DFT results

[r2SCAN] V_O–N complex near the a-HfO2/a-SiO2 interface, 1.2 Å from interface 1 on the amorphous HfO2 side (remark: one site in one model; a nearby site is lower; a lower state of another sort isn't counted; a lower structure may be missing; includes a wider rearrangement of the stack; not checked against measurements): N binding energy at fixed charge state q = +2 (free-atom reference, positive = bound) = 2.89 eV